First-principles data

bare Ge(100)-p(2×2), buckled-dimer reconstruction, reaction H2O → OH* + H* (dissociative adsorption), 1.28 nm² cell / rev-vdW-DF2//r2SCAN+rVV10 (remark: not checked against measurements) / E_ads before reaction (negative = bound) -0.48 eV / ΔE_rxn from the separated reactants to the product -0.73 eV / energy of reaction from isolated reactants to product, at the best site identified -0.90 eV
fluorinated wurtzite ZnO(10-10) with 11.9 F/nm², ligand transfer F* + CF3COOH → CF3COO* + HF, which hands CF3COO to a top Zn atom (originally bonded to 4 F and 1 O), 1.34 nm² cell / RPBE//r2SCAN+rVV10 (remark: not checked against measurements; the surface is metastable, as it has a lower form) / E_ads before reaction (negative = bound) 0.05 eV / reaction energy before product desorption, relative to the separated reactants 0.14 eV / reaction energy from the separated reactants to the separated products, in the surface's lowest form found 0.62 eV
α-cristobalite SiO₂(101) with 4.9 × 10¹⁴ F atoms per cm², ligand transfer F* + CH3COOH → CH3COO* + HF, which hands CH3COO to a top Si atom (originally bonded to 3 O and 1 F), 1.63 nm² cell / ωB97M-V//r2SCAN+rVV10 with a CCSD(T) cluster correction (remark: not checked against measurements) / E_ads before reaction (negative = bound) -0.52 eV / ΔE_rxn (separated reactants → separated products) 0.44 eV / reaction energy before product desorption, relative to the separated reactants -0.04 eV / product desorption energy 0.47 eV
bare InP(110) slab, etch step *PH + HCl(g) → Cl (on 1 In) + *PH-H (HCl splitting its H-Cl bond; once the site has reacted with 1 HCl), 1.47 nm² cell / r2SCAN+rVV10 (remark: not checked against measurements) / adsorption energy E_ads before reaction (negative = exothermic) -0.89 eV / reaction energy ΔE_r (product relative to isolated reactants) -0.56 eV
Cl-terminated Si(100)-(2×1), one Cl per dimer atom, etch step (*O)2(*SiCl)SiCl + Cl(g) → (*O)2SiCl2 + *SiCl• (Cl• breaking the Si-Si dimer bond; O inserted in two of its back bonds), 1.18 nm² cell / r2SCAN+rVV10 (remark: not checked against measurements; without the halogen atom's spin-orbit coupling) / E_ads before reaction (negative = bound) -0.31 eV
ZrO₂(-111) (monoclinic, fluorinated surface, 18.0 F/nm²), ligand transfer F* + Ga(CH3)3 → CH3* + GaF(CH3)2, which hands CH3 to a top Zr atom (originally bonded to 5 F and 3 O), 1.33 nm² cell / RPBE//r2SCAN+rVV10 (remark: not checked against measurements; the starting site has a lower form; the surface is metastable, as it has a lower form) / E_ads before reaction (negative = bound) 0.27 eV / ΔE_rxn (separated reactants → separated products) 1.07 eV / reaction energy before product desorption, relative to the separated reactants 0.57 eV / product desorption energy 0.50 eV
clean (2×2)-reconstructed GaAs(111)A surface, reaction Al(CH3)3(g) → Al(CH3)2* + CH3* (dissociative adsorption; Al(CH3)2 goes to the As atom and CH3 to the Ga atom) at two bonded surface atoms (bare Ga and bare As), 1.66 nm² cell / r2SCAN+rVV10 (remark: not checked against measurements) / E_ads before reaction (negative = bound) -0.89 eV / ΔE_rxn from the separated reactants to the product -1.33 eV
otherwise uncovered (110) surface of AlSb, reaction PH3(g) + CH3* → PH2* + CH4(g) (exchange with a surface group; the molecule's H atom bonds to the surface group's C atom, and the rest of the molecule stays on the surface) at a surface Al atom, a neighbouring Sb bears H, 1.61 nm² cell / r2SCAN+rVV10 (remark: not checked against measurements) / E_ads before reaction (negative = bound) -1.08 eV / ΔE_rxn from the separated reactants to the separated products -0.37 eV / reaction energy ΔE, separated reactants → adsorbed products (before desorption) -0.60 eV / desorption energy of the gaseous product 0.23 eV
unpassivated Pd(111) surface, reaction CoCp(CO)2 → Co(C5H5)(CO)* + CO* (dissociative adsorption), 1.05 nm² cell / r2SCAN+rVV10 (remark: not checked against measurements; r2SCAN+rVV10's magnetism here may be an artefact) / E_ads before reaction (negative = bound) -2.87 eV / ΔE_rxn from the separated reactants to the product -3.37 eV
unpassivated Al(111) surface, reaction AlCl3 → AlCl2* + Cl* (dissociative adsorption), 1.10 nm² cell / RPBE//r2SCAN+rVV10 (remark: not checked against measurements) / E_ads before reaction (negative = bound) -0.42 eV / ΔE_rxn from the separated reactants to the product -0.07 eV / energy of reaction from isolated reactants to product, at the best site identified -0.17 eV
bare monoclinic HfO₂(-111), reaction ZnEt2 → ZnEt* + Et* (dissociative adsorption), 1.31 nm² cell / HSE06-D3(BJ)//r2SCAN+rVV10 (remark: not checked against measurements) / adsorption energy E_ads of the reactant (negative = exothermic) -1.67 eV / ΔE_rxn (separated reactants → product) -1.15 eV / ΔE_r (separated reactants → product) at the best site found -1.34 eV
Si₀.₅Ge₀.₅(100)(2×1) with two F per dimer (one on each atom), etch step (*Ge)(*Si)SiF2 + F2(g) → (*Ge)SiF3 + *SiF (F2 breaking the Si-Si back bond; once the site has reacted with 1 F2), at the Si that starts bonded to F at 1.59, F at 1.59, Si at 2.34 and Ge at 2.38 Å, whose 2.34 Å bond breaks, 1.22 nm² cell / rev-vdW-DF2//r2SCAN+rVV10 (remark: not checked against measurements; one random arrangement of the alloy) / adsorption energy E_ads before reaction (negative = exothermic) -0.12 eV / reaction energy ΔE_r (product relative to isolated reactants) -7.15 eV / ΔE_r for the best of the sites examined (separated reactants to product) -7.38 eV
β-Si₃N₄(0001) slab with 6.0 NH₂ and 6.0 NH surface sites per nm², reaction N-AlMeCl* + N2H4 → N-AlCl(NHNH2)* + CH4 (co-reactant's ligand exchange; following N-H* + AlMe2Cl → N-AlMeCl* + CH4; the grafted Al is bonded to one N and two NH2 of the surface), 1.50 nm² cell / RPBE//r2SCAN+rVV10 (remark: not checked against measurements) / adsorption energy E_ads of the reactant (negative = exothermic) -0.10 eV / ΔE_rxn (separated reactants → separated products) -0.60 eV / energy of the separated products relative to the separated reactants for the best site identified -0.86 eV / ΔE (separated reactants → adsorbed products, before desorption) -0.50 eV / desorption energy of the gas-phase product -0.10 eV
hydroxylated Al₂O₃(0001) of the α phase, with 15.3 bridging OH groups per nm², reaction O-H* + SiMeCl3 → O-SiMeCl2* + HCl (first ligand exchange), 1.37 nm² cell / RPBE//r2SCAN+rVV10 (remark: not checked against measurements) / adsorption energy E_ads of the reactant (negative = exothermic) 0.18 eV / ΔE_rxn (separated reactants → separated products) 0.61 eV / energy of the separated products relative to the separated reactants for the best site identified 0.56 eV
LiF(100) surface, ligand transfer F* + Si(CH3)3(OCH3) → OCH3* + SiF(CH3)3, which hands OCH3 to a top Li atom (originally bonded to 5 F), 1.18 nm² cell / r2SCAN+rVV10 (remark: not checked against measurements) / E_ads before reaction (negative = bound) -0.57 eV / reaction energy from the separated reactants to the separated products, in the surface's lowest form found 0.47 eV
hydroxylated β-Ga2O3(010), with 5.8 terminal OH and 5.8 bridging OH per nm², reaction OH* + NH3 → NH2* + H2O (surface group's replacement), 1.37 nm² cell / rev-vdW-DF2//r2SCAN+rVV10 (remark: not checked against measurements) / E_ads before reaction (negative = bound) -1.03 eV / ΔE_rxn from the separated reactants to the separated products 0.24 eV / reaction energy ΔE, separated reactants → adsorbed products (before desorption) -0.28 eV / desorption energy of the gaseous product 0.52 eV
otherwise H-terminated Ge(001)-(2×1), reaction SiHCl3(g) → SiHCl2* + Cl* (dissociative adsorption; SiHCl2 goes to the Ge atom and Cl to the Ga atom) at the two atoms of one dimer (bare Ge and bare Ga), 2.56 nm² cell / HSE06-D3(BJ)//r2SCAN+rVV10 with a ωB97M-V cluster correction (remark: not checked against measurements) / E_ads before reaction (negative = bound) -0.65 eV
bixbyite In₂O₃(111) with a bridging hydroxyl coverage of 3.4 OH/nm², reaction O-SnMe3* + H2O → O-SnMe2(OH)* + CH4 (co-reactant's ligand exchange; following O-H* + SnMe4 → O-SnMe3* + CH4; the grafted Sn is bonded to one O of the surface), 1.78 nm² cell / RPBE//r2SCAN+rVV10 (remark: not checked against measurements) / E_ads before reaction (negative = bound) -0.43 eV / ΔE_rxn from the separated reactants to the separated products -0.71 eV / ΔE_rxn from the separated reactants to the separated products, at the most favourable site found -0.93 eV / reaction energy ΔE, separated reactants → adsorbed products (before desorption) -0.57 eV / desorption energy of the gaseous product -0.14 eV
CoCl₂(10-14) with an extra CoCl₂ formula unit, ligand transfer Cl* + H(Me2amd) → Me2amd* + HCl (Me2amd = N,N'-dimethylacetamidinate), which hands Me2amd to the added Co atom (originally bonded to 4 Cl), 1.49 nm² cell / HSE06-D3(BJ)//r2SCAN+rVV10 (remark: not checked against measurements) / E_ads before reaction (negative = bound) -2.20 eV / ΔE_rxn (separated reactants → separated products) -0.30 eV / reaction energy before product desorption, relative to the separated reactants -0.89 eV / product desorption energy 0.59 eV
bare TiN(100), reaction B2H6 → H* + B2H5* (dissociative adsorption), 1.16 nm² cell / r2SCAN+rVV10 (remark: not checked against measurements) / E_ads before reaction (negative = bound) -0.53 eV / ΔE_rxn from the separated reactants to the product 0.57 eV
amorphous Ta₂O₅ with 4.7 OH/nm², reaction O-Ta(NtBu)(NEt2)2* + H2O → O-Ta(NtBu)(NEt2)(OH)* + HNEt2 (co-reactant's ligand exchange; following O-H* + Ta(NtBu)(NEt2)3 → O-Ta(NtBu)(NEt2)2* + HNEt2; the grafted Ta is bonded to one O of the surface), 1.27 nm² cell / HSE06-D3(BJ)//r2SCAN+rVV10 (remark: not checked against measurements; one patch of a glass that a learned potential made; the starting surface has a lower form) / E_ads before reaction (negative = bound) -0.71 eV / ΔE_rxn from the separated reactants to the separated products -0.34 eV / reaction energy ΔE, separated reactants → adsorbed products (before desorption) -1.11 eV / desorption energy of the gaseous product 0.77 eV
α-AlF₃(01-12) + 1 AlF₃, ligand transfer F* + BCl3 → Cl* + BFCl2, which hands Cl to the added Al atom (originally bonded to 5 F; already with 1 Cl in place of as many F), 1.92 nm² cell / ωB97M-V//r2SCAN+rVV10 (remark: not checked against measurements) / E_ads before reaction (negative = bound) -1.11 eV / ΔE_rxn (separated reactants → separated products) -0.10 eV / reaction energy before product desorption, relative to the separated reactants -0.74 eV / product desorption energy 0.65 eV
amorphous InGaZnO₄ with a surface OH density of 6.9 nm⁻², reaction OH* + AcOH → OAc* + H2O (surface group's replacement), 1.16 nm² cell / HSE06-D3(BJ)//r2SCAN+rVV10 (remark: not checked against measurements; one patch of a glass that a learned potential made) / adsorption energy E_ads of the reactant (negative = exothermic) -1.23 eV / ΔE_rxn (separated reactants → separated products) -0.54 eV / energy of the separated products relative to the separated reactants for the best site identified -0.56 eV / ΔE (separated reactants → adsorbed products, before desorption) -1.18 eV / desorption energy of the gas-phase product 0.64 eV
(10-10)-oriented GaN with an otherwise clean surface and +1.5% in-plane biaxial strain, reaction NH3(g) + CH3* → NH2* + CH4(g) (exchange with a surface group; the molecule's H atom bonds to the surface group's C atom, and the rest of the molecule stays on the surface) at a surface Ga atom, a neighbouring N bears H, 1.35 nm² cell / HSE06-D3(BJ)//r2SCAN+rVV10 (remark: not checked against measurements) / E_ads before reaction (negative = bound) -1.62 eV / ΔE_rxn from the separated reactants to the separated products -0.29 eV / reaction energy ΔE, separated reactants → adsorbed products (before desorption) -0.21 eV